1. MnCu3 (Pm-3m): r2SCAN max. atomic moment 3.94 μB, Js 0.00 T, abs(P(EF)) 0.00 %, ferromagnetic stabilization energy relative to the lowest competing magnetic order -58 meV per magnetic atom